a-SiO2 (4.1 OH/nm²), tetrakis(dimethylamido)hafnium adsorbed on a full inhibitor layer of HCOOH (bound by HCOOH + OH* → CHO2* + H2O; 4.1 per nm²), simulation cell cross-section 1.45 nm²
functional: r2SCAN+rVV10
remark: not checked against measurements; one patch of a glass that a learned potential made; the slab has a lower form
E_ads of the molecule (negative = bound): -0.92 eV

clean tungsten (110) surface, tricarbonyl(cycloheptatriene)molybdenum adsorbed on a full inhibitor layer of acetylacetone (enol) (bound by Hacac → C5H7O2* + ½ H2; 2.7 per nm²), less one molecule per cell,, simulation cell cross-section 1.48 nm²
functional: optB88-vdW//r2SCAN+rVV10
remark: not checked against measurements
E_ads of the molecule (negative = bound): -3.34 eV

(111) face of TiN with a complete NH adlayer in the bulk-continuation nitrogen sites, (dimethylamino)trimethylsilane adsorbed, simulation cell cross-section 0.93 nm²
functional: rev-vdW-DF2//r2SCAN+rVV10
remark: not checked against measurements
E_ads of the molecule (negative = bound): -0.58 eV

β-phase Si3N4(0001) covered by 6.0 OH and 6.0 NH per nm², H2O adsorbed on a full inhibitor layer of (dimethylamino)trimethylsilane (bound by SiMe3(NMe2) + H* → SiC3H9* + C2H7N; 2.0 per nm²), simulation cell cross-section 1.50 nm²
functional: r2SCAN+rVV10
remark: this method missed its lab check on layers' densities and losses; the slab has a lower form
E_ads of the molecule (negative = bound): -0.44 eV

clean ruthenium (0001) surface, butylphosphonic acid adsorbed, simulation cell cross-section 1.01 nm²
functional: RPBE//r2SCAN+rVV10
remark: not checked against measurements
E_ads of the molecule (negative = bound): 0.05 eV